First-principles data

At the r2SCAN level, SrMg2Ir (Cmcm) shows a shear modulus of 28 GPa and a Young's modulus of 70 GPa.